Computed values

| formula | space group | case | theory | remark | result |
|---|---|---|---|---|---|
| Pd₃Ni₂ | R3̄m, #166 | - | PBEsol | - | total magnetic moment per atom 0.50 μ_B/atom |
| ordered Mg₀.₅Zn₀.₅Be₂N₂ | P2/m, #10 | - | r²SCAN | - | mass per unit volume 3.96 g/cm^3; energy relative to the most stable decomposition products 41 meV atom⁻¹; E_coh 4.73 eV/atom |
| NbSeO₄ | Cmm2, #35 | - | r²SCAN+rVV10 | - | E_f -1.90 eV/atom |
| IrMnO₄ | I4₁md, #109 | - | r²SCAN+U | - | average volume per atom 10.1 Å3/atom |
| CoAg₂Ge₂Te₅ | Pc, #7 | - | r²SCAN+rVV10 | - | theoretical Eg 0.00 eV |
| FeMn₉Mg₁₀Ge₁₀O₄₀ | R3̄m, #166 | - | r²SCAN+U | - | shear modulus 87 GPa; Young modulus 224 GPa |
| RuGa₂O₇ | P1, #1 | - | r²SCAN+rVV10 | - | mass per unit volume 5.24 g/cm^3; energy relative to the most stable decomposition products 48 meV atom⁻¹; E_coh 4.68 eV/atom; electronic density of states at the Fermi level N(EF) 0.03 per eV per atom |
| CrBe₃N₄ | Pmn2₁, #31 | - | r²SCAN | - | B0 204 GPa |
| Cu4In3AlSe8 | P1 | - | AMSET (on r²SCAN's bands) | - | μn in the cell 2338.8 cm²/(V s); μh in the photovoltaic cell 45.4 cm²/(V s) |
| NaScGe2S6 | C2/c | - | G₀W₀@r²SCAN | - | theoretical Eg,dir − Eg (G0W0, no excitonic effects) 0.00 eV |
| Ga₁₃Se₆ | P3̄, #147 | no spin | r²SCAN+rVV10 | - | E_f -0.36 eV/atom |
| Be₂PCl | I4̄2d, #122 | - | r²SCAN | - | total magnetic moment per atom 0.00 μ_B/atom |
| Mn₄Ti₄N | R3̄m, #166 | temperature: 300 | Boltzmann equation in PET-OMat, on a structure that the potential relaxed and DFT didn't | without scattering by electrons or spins; metallic, and in good metals electrons carry most of the heat; the lattice part leaves out scattering by electrons, so may be too high | lattice contribution to the thermal conductivity along b at 300 K (Boltzmann transport, ML interatomic potential) 16.26 W/(m K); c-axis phonon thermal conductivity κph at T = 300 K (Boltzmann transport equation, MLFF) 19.03 W/(m K) |
| Cu2MnHfS4 | P21/m | - | r²SCAN+rVV10 | - | average volume per atom 18.6 Å3/atom |
| ordered W₀.₅Mo₀.₅S₄ | P1, #1 | - | r²SCAN+D4 | - | total magnetic moment per atom 0.00 μ_B/atom |
| Sb₂Se₂S | R3̄m, #166 | - | r²SCAN+rVV10 | - | total magnetic moment per atom 0.00 μ_B/atom |